{"compound": "GaPdSc", "space_group": "Pnma, No. 62", "system": "(100)-oriented surface, terminated by Sc over Ga", "method": "DFT-r2SCAN", "mean of the two principal surface stresses (tension positive) [N/m]": 0.8}
{"compound": "Ta4AlGeC2", "space_group": "P-6m2", "system": "(10-11) surface, ending in Ta over C", "method": "DFT-r2SCAN", "work function φ [eV]": 3.89}
{"compound": "CrO2F2", "space_group": "P21/c", "method": "r2SCAN+rVV10", "computed band gap of the monolayer [eV]": 3.11, "computed minimum direct band gap of the monolayer [eV]": 3.11}
{"compound": "Al8Mo3", "space_group": "C2/m, No. 12", "system": "dilute Sn solute", "method": "DFT-r2SCAN", "remark": "it replaces Al; with a chemical potential of -0.44 eV for the replaced atom", "enthalpy of solution from the pure element [eV]": 0.58}
{"compound": "AlGaP2", "space_group": "R3m, No. 160", "system": "phosphorus self-interstitial, defect formation energy minimized over growth conditions", "method": "r2SCAN with HSE06 band edges", "ΔEf(q = +3) with the Fermi energy at the VBM [eV]": 2.89, "ΔEf(q = +2) with the Fermi energy at the VBM [eV]": 2.80, "ΔEf(q = +1) with the Fermi energy at the VBM [eV]": 2.86, "ΔEf(q = 0) with the Fermi energy at the VBM [eV]": 3.66, "ΔEf(q = -1) with the Fermi energy at the VBM [eV]": 4.78}
{"compound": "TiV7O12", "space_group": "P1", "method": "DFT-r2SCAN", "V/N [Å^3/atom]": 10.0}
{"compound": "Ca2SiB2O7", "space_group": "P-421m", "system": "Si on B's site", "method": "r2SCAN with HSE06 band edges", "(+/-) defect level above the top of the valence band [eV]": 5.50, "(+/-) defect level below the bottom of the conduction band [eV]": 2.22, "(-/3-) defect level above the top of the valence band [eV]": 6.49, "(-/3-) defect level below the bottom of the conduction band [eV]": 1.23}
{"compound": "C20H26MnN4O12S2", "space_group": "P-1, No. 2", "system": "(1-10)-oriented surface, terminated by H2O (out of CH2O) over 2 O (out of HO2), 2 H, H, 2 H (out of CH2), H (out of H2N), C3O (out of C4O), CS, MnC2H3N2O4 (out of MnC2H4N2O4) and CS, from the bulk band edges", "method": "DFT-HSE06", "E_vac − E_VBM [eV]": 6.22}
{"compound": "dolomite CaMg(CO3)2", "space_group": "R-3", "system": "Pm on Ca's site", "method": "DFT-HSE06", "remark": "4f levels left out", "(2-/3-) defect level above the top of the valence band [eV]": 6.86, "(2-/3-) defect level below the bottom of the conduction band [eV]": 0.35}
{"compound": "CaO11P4", "space_group": "P21/c, No. 14", "system": "(010)-oriented surface, terminated by O over O, O, O, P and P", "method": "DFT-r2SCAN", "computed energy gap at the surface [eV]": 5.13}
{"compound": "BaO4W", "space_group": "P21/c, No. 14", "system": "tungsten-site tantalum, at (0.01, 0.16, 0.42) on a 4e lattice site", "method": "r2SCAN with HSE06 band edges", "remark": "further charges may be stable", "number of unpaired electrons (q = +2)": 1, "number of unpaired electrons (q = +1)": 0.00, "number of unpaired electrons (q = -1)": 0.00}
{"compound": "β-N4Si3", "system": "nitrogen-site oxygen neighboring silicon-site hafnium", "method": "DFT-r2SCAN", "remark": "the host may rearrange around Hf_Si–O_N(-1); the host may rearrange around O_N(-1)", "binding energy Eb for (Hf_Si–O_N)^{-} from Hf_Si^{0} + O_N^{-} (positive if bound) [eV]": 1.00}
{"compound": "Nb4CoSi", "space_group": "P4/mcc", "system": "neutral Nb vacancy, Nb-rich", "method": "DFT-r2SCAN", "formation enthalpy [eV]": 3.54}
{"compound": "BeGeSb2", "space_group": "I-42d", "system": "(101) surface, ending in half a plane of Sb over Be, from the bulk band edges", "method": "DFT-HSE06", "E_vac − E_VBM [eV]": 4.42}
{"compound": "In5RbS8", "space_group": "C2/m, No. 12", "system": "sulfur self-interstitial, defect formation energy minimized over growth conditions", "method": "r2SCAN with HSE06 band edges", "remark": "further charges may be stable", "midgap formation energy [eV]": 0.80}
{"compound": "Be2N2Sr", "space_group": "I4/mcm, No. 140", "system": "nitrogen-site sulfur, defect formation energy minimized over growth conditions", "method": "r2SCAN with HSE06 band edges", "midgap formation energy [eV]": 2.50}